Calculated properties

| formula | system | method | remark | result |
|---|---|---|---|---|
| amorphous In-Ga oxide (In:Ga = 1:5) | O atom (bonded to 1 In and 3 Ga; 2.67 Å from the defect) at an O vacancy with one H 3.2 Å away (charge -1; as H on metal; the missing O was bonded to 3 Ga; the metals nearest to the vacant site are Ga at 1.6 Å, In at 1.8 Å, Ga at 2.1 Å, Ga at 3.1 Å and Ga at 3.4 Å) | DFT (r2SCAN) | such values missed their lab check; a learned potential made the glass; metals trap two of the electrons, and in HSE06 such forms are almost never as stable as charge +1 | C_Q(¹⁷O) 2.22 MHz; η (EFG) 0.64 |
| In-Ga-O in the amorphous phase (In:Ga at. ratio 1:2) | O atom (bonded to 2 In and 1 Ga; to 2 In and 2 Ga without the defect; 2.67 Å from the defect) at interstitial H (charge +1; as a hydroxyl; nearest metals Ga at 2.4 Å, In at 2.6 Å, In at 2.7 Å, In at 2.9 Å and Ga at 3.1 Å) | LAK on r2SCAN geometries | such values missed their lab check; a learned potential made the glass | C_Q(¹⁷O) 4.70 MHz |
| amorphous In-Zn oxide (In:Zn = 2:1) | O atom (bonded to 3 In and 1 Zn; 3.34 Å from the defect) at an O vacancy holding one H (charge -1; as H on metal; the missing O was bonded to 3 In; nearest metals In at 1.8 Å, In at 2.0 Å, In at 3.0 Å, In at 3.5 Å and Zn at 3.5 Å) | HSE06 on r2SCAN geometries | such values missed their lab check; a learned potential made the glass; it may ionize in a larger cell; metals trap two of the electrons, and in HSE06 such forms are almost never as stable as charge +1; includes a lasting rearrangement of the glass | C_Q(¹⁷O) -2.42 MHz |
| amorphous Ga-Zn oxide (Ga:Zn = 5:1) | O atom (bonded to 3 Ga at 1.84 to 1.99 Å), defect-free, quenched sample 4 | LAK on r2SCAN geometries | such values missed their lab check; a learned potential made the glass | C_Q(¹⁷O) 5.06 MHz |
| low-density a-InGaZnO₄ model with ρ = 5.24 g·cm⁻³ | O atom (bonded to 2 In and 2 Zn; 3.53 Å from the defect) at an O vacancy with one H 2.3 Å away (charge +1; as H on metal; the missing O was bonded to 1 In, 1 Ga and 1 Zn; the metals nearest to the vacant site are In at 2.1 Å, Zn at 2.4 Å, Ga at 3.3 Å, In at 3.5 Å and Zn at 3.7 Å) | HSE06 on r2SCAN geometries | such values missed their lab check; a learned potential made the glass; includes a lasting rearrangement of the glass | C_Q(¹⁷O) -1.89 MHz |
| Ga-Zn-O in the amorphous phase (Ga:Zn at. ratio 1:5) | O atom (bonded to 4 Zn; 2.74 Å from the defect) at interstitial H (charge -1; as H on metal; nearest metals Zn at 1.6 Å, Zn at 1.7 Å, Zn at 2.4 Å, Zn at 2.4 Å and Zn at 3.0 Å) | DFT (r2SCAN) | such values missed their lab check; a learned potential made the glass; usually not the lowest form at this charge | C_Q(¹⁷O) -2.44 MHz; η (EFG) 0.86 |
| amorphous oxide with a metal composition of In:Ga:Zn = 1:2:1 | O atom (bonded to 1 In, 1 Ga and 1 Zn; 3.17 Å from the defect) at an O vacancy (charge +2; the missing O was bonded to 2 Ga and 1 Zn; nearest metals Zn at 2.1 Å, Ga at 2.3 Å, Ga at 2.9 Å, Ga at 3.0 Å and Zn at 3.7 Å) | DFT (r2SCAN) | such values missed their lab check; a learned potential made the glass; the sign means little, as η is near 1 | C_Q(¹⁷O) -4.99 MHz; η (EFG) 0.94 |
| amorphous In-Ga-Zn oxide (In:Ga:Zn = 1:4:1) | O atom (bonded to 3 Ga and 1 Zn; 3.22 Å from the defect) at an O vacancy (charge +2; the missing O was bonded to 1 In, 2 Ga and 1 Zn; nearest metals Ga at 1.9 Å, Zn at 2.2 Å, In at 2.3 Å, Ga at 2.4 Å and Ga at 3.5 Å) | LAK on r2SCAN geometries | such values missed their lab check; a learned potential made the glass; includes a lasting rearrangement of the glass | C_Q(¹⁷O) -2.83 MHz |
| amorphous Ga-Zn oxide (Ga:Zn = 2:1) | O atom (bonded to 1 Ga and 2 Zn; to 2 Ga and 2 Zn without the defect; 3.07 Å from the defect) at interstitial H (charge +1; as a hydroxyl; nearest metals Zn at 2.4 Å, Zn at 2.5 Å, Ga at 2.6 Å, Zn at 2.7 Å and Ga at 3.0 Å) | HSE06 on r2SCAN geometries | such values missed their lab check; a learned potential made the glass; includes a lasting rearrangement of the glass | C_Q(¹⁷O) -3.70 MHz |
| amorphous In-Ga oxide (In:Ga = 2:1) | O atom (bonded to 2 In and 1 Ga; 2.66 Å from the defect) at an O vacancy holding two H (charge 0; as two H on metals; the missing O was bonded to 4 In; nearest metals In at 2.2 Å, In at 2.2 Å, In at 2.3 Å, In at 2.4 Å and Ga at 3.7 Å) | LAK on r2SCAN geometries | such values missed their lab check; a learned potential made the glass | C_Q(¹⁷O) 4.67 MHz |
| Ga-Zn-O in the amorphous phase (Ga:Zn at. ratio 1:1) | O atom (bonded to 2 Ga and 1 Zn; 3.67 Å from the defect) at an O vacancy with one H 2.8 Å away (charge -1; as H on metal; the missing O was bonded to 2 Ga and 1 Zn; the metals nearest to the vacant site are Ga at 1.5 Å, Zn at 1.9 Å, Ga at 2.1 Å, Zn at 3.3 Å and Ga at 3.4 Å) | HSE06 on r2SCAN geometries | such values missed their lab check; a learned potential made the glass; metals trap two of the electrons | C_Q(¹⁷O) 5.98 MHz |
| amorphous oxide with a metal composition of In:Ga:Zn = 2:3:1 | O atom (bonded to 1 In and 2 Ga; 3.67 Å from the defect) at an O vacancy holding one H (charge -1; as H on metal; the missing O was bonded to 1 In and 2 Ga; nearest metals In at 1.8 Å, Ga at 1.8 Å, Ga at 2.4 Å, Zn at 2.8 Å and In at 2.9 Å) | DFT (r2SCAN) | such values missed their lab check; a learned potential made the glass; metals trap two of the electrons, and in HSE06 such forms are almost never as stable as charge +1 | C_Q(¹⁷O) 4.32 MHz; η (EFG) 0.49 |
| In-Ga-O in the amorphous phase (In:Ga at. ratio 1:1) | O atom (bonded to 2 In and 1 Ga; 3.32 Å from the defect) at an O vacancy holding one H (charge +1; as H on metal; the missing O was bonded to 1 In and 2 Ga; nearest metals Ga at 1.6 Å, In at 2.1 Å, Ga at 2.1 Å, In at 3.5 Å and Ga at 3.7 Å) | HSE06 on r2SCAN geometries | such values missed their lab check; a learned potential made the glass | C_Q(¹⁷O) 5.35 MHz |
| amorphous Ga-Zn oxide (Ga:Zn = 1:2) | O atom (bonded to 1 Ga and 3 Zn; 3.29 Å from the defect) at interstitial H (charge -1; as H on metal; nearest metals Zn at 1.7 Å, Zn at 1.8 Å, Zn at 2.7 Å, Zn at 3.0 Å and Zn at 3.3 Å) | HSE06 on r2SCAN geometries | such values missed their lab check; a learned potential made the glass; usually not the lowest form at this charge; includes a lasting rearrangement of the glass | C_Q(¹⁷O) 1.99 MHz |
| In-Zn-O in the amorphous phase (In:Zn at. ratio 5:1) | O atom (bonded to 4 In; 3.56 Å from the defect) at interstitial H (charge +1; as a hydroxyl; nearest metals Zn at 2.5 Å, In at 2.6 Å, In at 2.7 Å, In at 2.9 Å and In at 3.1 Å) | LAK on r2SCAN geometries | such values missed their lab check; a learned potential made the glass | C_Q(¹⁷O) 1.90 MHz |